DFT results

Calculations on the In_Si–Sn_Si center in c-Si (charge 0, spin 1/2, about C3v symmetry, nucleus: Si with 4 Si at 2.34 to 2.36 Å, 6.14 Å from the atom with the most spin, mean of 3 alike) with r2SCAN on HSE06 geometries yield a Voronoi spin population of the atom of 0.026 electrons.